First-principles data

Within ωB97X-D3(BJ), the association complex formed by RhHCl2 and BH3 in the gas phase before they exchange ligands to yield RhH2Cl and BH2Cl (total spin 1) is found to have a Rh–Cl distance (bond broken in the reaction) of 2.21 Å, a Mayer bond index of the Rh-Cl bond that the reaction cleaves of 1.00, a B–H distance (bond broken in the reaction) of 1.35 Å, a Mayer bond index of the B-H bond that the reaction cleaves of 0.58, a separation of the rhodium and hydrogen atoms between which the reaction forms a bond of 1.76 Å and a Mayer bond index of the Rh-H bond that the reaction creates of 0.35.
Within ωB97X-D3(BJ), the gas-phase ligand-exchange TS for RhCl3 + SiH(CH3)3 → RhHCl2 + SiCl(CH3)3 (singlet PES) is found to have a r(Rh–Cl) for the bond being broken of 2.31 Å, a Mayer bond index of the breaking Rh···Cl bond of 0.76, a r(Si–H) for the bond being broken of 2.07 Å, a Mayer bond index of the breaking Si···H bond of 0.15, an interatomic distance R(Rh-H) of the incipient bond of 1.49 Å and a MBO of the forming Rh–H bond of 0.76.
Within ωB97X-D3(BJ), the exchange reaction RhHCl2(g) + AlH3(g) → RhH2Cl(g) + AlH2Cl(g) is found to have a Rh–Cl bond distance (reacting bond, first reactant) of 2.19 Å, a Mayer bond index for the Rh-Cl bond that reacts in the first reactant of 1.07, a Hirshfeld partial charge on the Rh atom of the first reactant of 0.44 e, a separation between the Al and H atoms of the second reactant's reacting bond of 1.59 Å, a Mayer bond order in reactant 2 of the Al–H bond involved in the reaction of 0.95 and a Hirshfeld partial charge on the Al atom of the second reactant of 0.49 e.
the gas-phase protolysis RhCl3F3 + HCl → RhCl4F2 + HF was studied in ωB97X-D3(BJ) (remark: a species has a lower, rearranged form), where its r(Rh–Cl) for the bond formed in the first product equals 2.30 Å, its BO_Mayer(Rh–Cl) of the new bond in product 1 equals 0.67 and its Hirshfeld charge of Rh in the first product equals 0.54 e.